formula; space group; system; functional; remark; result
an O vacancy in amorphous In-Ga-Zn oxide (In:Ga:Zn = 1:2:1); -; 171-atom sample no. 1; r2SCAN + transition-state theory; "a learned potential made the glass; not checked against measurements"; "log10 of the defect's diffusivity in cm²/s (charge +2, at 100 °C) -22.1; log10 of the defect's diffusivity in cm²/s (charge +2, at 200 °C) -17.4; log10 of the defect's diffusivity in cm²/s (charge +2, at 300 °C) -14.4; log10 of the defect's diffusivity in cm²/s (charge +2, at 400 °C) -12.3"
RuSi (ruthenium silicide); Pm3̄m; substitutional nickel on the ruthenium site (NiRu); r2SCAN + defect scattering theory; not checked against measurements; residual resistivity in the dilute limit 3.08 μΩ cm per at.%
bare Ir(111) slab; -; Ru atom (bonded to H and 10 C) of intact adsorbed Ru(EtCp)2, coverage 0.98 per nm²; r2SCAN+rVV10; "partly dissociated, with a bond stretched by over 18%; at best metastable, as a reacted form is lower"; "bond length Ru-H 1.77 Å; shortest bond length Ru-C 2.17 Å; longest bond length Ru-C 2.23 Å; height above the adsorbate-free surface's top heavy atom 3.9 Å"
surface reaction CH₃N(a) → CH₂N(a) + H(a) on the Si termination of TiSi(210) (unit cell axes b < c < a); -; -; harmonic transition-state theory on RPBE//rev-vdW-DF2; -; "log10 of the forward rate constant in s⁻¹ (200 °C) 4.2; log10 of the forward rate constant in s⁻¹ (300 °C) 5.6; log10 of the forward rate constant in s⁻¹ (400 °C) 6.7; log10 of the backward rate constant in s⁻¹ (300 °C, per site at unit coverages) 11.4"
BBB(ads) → B2(ads) + B(ads) on the Rh(111) surface; -; -; harmonic transition-state theory on r2SCAN+rVV10//rev-vdW-DF2; "the same calculation in rev-vdW-DF2 missed its lab check on barriers; the slab's lower magnetic state isn't used"; "log10 of the forward rate constant in s⁻¹ (200 °C) 6.6; log10 of the forward rate constant in s⁻¹ (300 °C) 7.7; log10 of the forward rate constant in s⁻¹ (400 °C) 8.5; log10 of the backward rate constant in s⁻¹ (300 °C, per site at unit coverages) 7.9"
S substituting for Mo at the coincidence interface of tetragonal MoSi₂(110) with Ta-terminated WC-type TaN(0001); -; substituting for Mo 0.5 Å from the interface plane, one solute atom per 0.71 nm², matched at 4:9 surface cells, rotated by 0.1°, TaN strained by 2.8% and 2.5%; DFT-r2SCAN; "not checked against measurements; an idealized interface, with no sites tried inside the TaN"; segregation energy from a substitutional site in bulk MoSi2 (negative if bound) -2.26 eV
O vacancy occupied by two H in amorphous In-Zn oxide with In:Zn = 5:1; -; mean over sites; HSE06 (relaxed in HSE06) + transition-state theory with r2SCAN prefactors; "a learned potential made the glass; not checked against measurements"; "log10 of the lowest-barrier hop's rate per second (charge 0, H moves among the metals, at 100 °C) 3.6; log10 of the lowest-barrier hop's rate per second (charge 0, H moves among the metals, at 250 °C) 6.3; log10 of the lowest-barrier hop's rate per second (charge 0, H moves among the metals, at 400 °C) 7.9"
amorphous In-Ga-Zn oxide (In:Ga:Zn = 3:1:2); -; Ga atom (bonded to 5 O at 1.81 to 2.06 Å), defect-free, quenched sample 7; r2SCAN with semicore states; "such values missed their lab check; a learned potential made the glass"; quadrupole coupling C_Q of ⁷¹Ga -14.1 MHz
intermediate in the aqueous cleavage of the Si-O bond of Si(OSiH3)2(CH3)-OSiH3 (a cluster model of a low-k organosilicate) by HF2⁻; -; "3 further explicit waters, etchant at 1 mol/L, associative path; at this point: adduct"; ωB97M-V/SMD//B3LYP-D4; -; "Si-O Wiberg bond order (bond to the leaving group) 0.45; intrinsic atomic orbital charge on the central Si 1.79 e; intrinsic atomic orbital charge on the leaving O -0.96 e; Si-F Wiberg bond order (new bond) 0.43"
the gas-phase dissociative electron attachment e⁻ + GeBr2I2 → GeBrI2 + Br⁻; -; -; PBE0-D3(BJ)//ωB97X-D3(BJ); not checked against measurements; thermochemical threshold energy at 0 K -0.33 eV
a-HfO₂ between two TiN(001) contacts (5.2 extra O/nm²); -; "Hf atom (bonded to 6 O at 2.05 to 2.19 Å; 3.0 Å from the defect's centre; 2.9 Å into the amorphous HfO2 from the electrode's outer plane) at an N vacancy (in the electrode's outer plane) in a stack"; LAK ΔSCF on r2SCAN geometries; "atoms' shifts narrowly missed their lab check; one small model of the interface; the stack has a lower, rebuilt form; atoms move off their sites; the oxide's binding energies are probably too high"; difference of the Hf 4f binding energy from that of gaseous HfF4 (the solid's counted from the Fermi level, and the gas's from the vacuum level) -8.39 eV
amorphous Ga-Zn oxide (Ga:Zn = 1:1); -; "O atom (neighbours Ga at 1.85 Å (which has 4 O), Zn at 2.01 Å (5 O), Zn at 2.04 Å (4 O), Zn at 2.07 Å (4 O); 2.53 Å from the defect) at interstitial H (charge 0; as H on metal; nearest metals Zn at 1.7 Å, Zn at 1.8 Å, Ga at 3.2 Å, Ga at 3.3 Å and Ga at 3.3 Å)"; HSE06 on r2SCAN geometries; "a learned potential made the glass; the structure isn't a minimum in HSE06; this form is never the stable one in HSE06"; "isotropic ¹⁷O hyperfine coupling -32.1 MHz; principal ¹⁷O hyperfine value (smallest in size) -11.5 MHz; principal ¹⁷O hyperfine value (middle in size) -11.6 MHz; principal ¹⁷O hyperfine value (largest in size) -73.3 MHz"
gaseous GaCl2(AsH3); -; name: (arsine)dichlorogallium; binary-encounter-Bethe (BEB) theory on Hartree-Fock orbitals with an ωB97M-V threshold; not checked against measurements; "total electron-impact ionization cross section at 10 eV 0.275 Å²; total electron-impact ionization cross section at 12 eV 0.639 Å²; total electron-impact ionization cross section at 15 eV 2.46 Å²; total electron-impact ionization cross section at 20 eV 6.04 Å²; total electron-impact ionization cross section at 30 eV 10.5 Å²; total electron-impact ionization cross section at 50 eV 13.7 Å²"
gas-phase reaction Pt(CH3)2(cod) → Pt(cod) + C2H6; -; cod: 1,5-cyclooctadiene; ωB97M(2)//PBE0-D3(BJ); not checked against measurements; reaction enthalpy at 298 K 198.0 kJ/mol
a 5-layer stack of WSe2 in AbA CaC BcB CaC AcA stacking; -; sites lettered from the bottom, anions in capitals; r2SCAN+rVV10; -; lattice constant (fixed at the lone layer's) 3.303 Å
amorphous SiN:H containing 20 at.% hydrogen (modeled as Si₄₄N₆₂H₂₆); -; one CH4 molecule, at one cell's bottleneck, in a ring of 6 Si and 6 N atoms, centred 1.77 Å from the nearest atom of the undisturbed glass, closest contact H to H 1.62 Å; r2SCAN+rVV10; the glass is a bond-switching model; "length of the hop over the barrier 5.7 Å; largest net move of an atom of the glass in the hop over the barrier 0.8 Å; barrier of that single hop from its shallower side (at coarser settings) 2.05 eV; barrier of that single hop from its deeper side (at coarser settings) 2.29 eV"
isolated neutral Sr–Ba atom pair; -; lowest electronic state found, positive if the Ba end is positive; scalar-relativistic r2SCAN; -; "dipole moment (1.4 Å apart) 0.09 D; dipole moment (1.5 Å apart) -0.19 D; dipole moment (1.6 Å apart) 0.18 D; dipole moment (1.8 Å apart) 0.09 D; dipole moment (2 Å apart) -0.32 D; dipole moment (2.2 Å apart) 0.31 D"
adsorbate-free Ag(111) surface; -; ordered monolayer of the thiol C8H18S (R-SH → RS* + ½ H2, R = octyl); optB88-vdW on rev-vdW-DF2 geometries; "this kind of calculation missed its lab check; without the metal adatoms that real thiolates bind"; packing density with the lowest energy per molecule (out of 3.97, 4.63 and 5.56) 4.63 molecules/nm²
gas-phase reaction e + MgClBr → MgBr + Cl⁺ + 2e; -; -; ωB97M-V//ωB97X-D3(BJ); not checked against measurements; thermochemical threshold energy at 0 K 17.76 eV
the gas-phase dissociative ionization e⁻ + ZrF3(NMe2) → ZrF3 + NMe2⁺ + 2 e⁻; -; -; r2SCAN-D4//ωB97X-D3(BJ); "not checked against measurements; a ground state's spin is unsure; the ion is taken intact, though it has a lower isomer"; thermochemical threshold energy at 0 K 12.29 eV
monoclinic (P21/c) HfO2 with Sc on 6.25% of the cation sites and Nb on 6.25% of the cation sites; -; stress-free, one quasi-random Hf28Sc2Nb2O64 cell; DFT-PBEsol; not checked against measurements; "shortest edge of the pseudocubic cell 5.085 Å; middle edge of the pseudocubic cell 5.165 Å; longest edge of the pseudocubic cell 5.261 Å"
missing oxygen atom in amorphous In-Ga-Zn oxide with In, Ga and Zn in the atomic ratio 1:4:1; -; 174-atom sample no. 6; HSE06 (relaxed in HSE06) + transition-state theory with r2SCAN prefactors; "a learned potential made the glass; not checked against measurements; the highest saddle's energy is only estimated"; "log10 of the defect's diffusivity in cm²/s (charge +2, at 100 °C) -23.8; log10 of the defect's diffusivity in cm²/s (charge +2, at 200 °C) -19.1; log10 of the defect's diffusivity in cm²/s (charge +2, at 300 °C) -16.0; log10 of the defect's diffusivity in cm²/s (charge +2, at 400 °C) -13.8"
WO₂Cl₂/α-cristobalite SiO₂(101), single-silanol density 4.9 nm⁻²; -; coverage 0.61 per nm², intact; rev-vdW-DF2//r2SCAN+rVV10; the same calculation in r2SCAN+rVV10 missed its lab check; adsorption energy (negative if bound) -0.72 eV
c-Si; -; carbon–gallium defect pair (Cᵢ–Ga(Si)), net spin 1 μB at charge 0 and 0 μB at charge -1, in a metastable form at charge 0; DD-r2SCAN; -; "mass-weighted displacement ΔQ between the charge states (0/-1) 1.02 amu^½ Å; largest displacement of an atom between the charge states (0/-1) 0.12 Å"